Crystal  Symmetry  System  Theory  Remark  Result
diamond cubic Si  -  defect pair of a substitutional B impurity and interstitial Fe (B$_\text{Si}$–Fe$_\text{i}$), charge 0, spin 3/2, about C3v symmetry, nucleus: Si with 4 Si at 2.36 to 2.47 Å and 1 Fe at 2.41 Å, 2.41 Å from the atom with the most spin, mean of 3 alike  r²SCAN on HSE06 geometries  the isotropic part lacks core polarization  ²⁹Si isotropic hyperfine coupling constant -8.03 MHz; anisotropic ²⁹Si hyperfine constant b (A∥ = a + 2b) -2.16 MHz
reaction Al(CH3CH(CH2)CH3)2(N(CH3)2)* → Al(CH3CH(CH2)CH3)2* + N(CH3)2* on Al-terminated Al3Ta(110)  -  -  rev-vdW-DF2  this method puts whole depositions too far uphill  energy change of the surface reaction, each species adsorbed on its own 0.22 eV
GaInZnO$_{4}$  R3m  substitutional Sb on the Zn site (SbZn)  r²SCAN with HSE06 band edges + a hydrogenic model with r²SCAN's band mass  the host's gap may be too narrow  E(1+/0) - E$_{VBM}$ 3.00 eV; donor ionization energy (1+/0) 0.03 eV
atomic H adsorbed on Rh(211) precovered with 20.6 Si per nm²  -  1.07 nm² cell  rev-vdW-DF2  this method missed its lab check on clean surfaces; the surface itself rearranges; the layer rearranges into a lower form than its reference  formation energy relative to H$_{2}$(g) -0.30 eV; change in adsorption energy relative to the clean surface (positive = weaker binding) 0.26 eV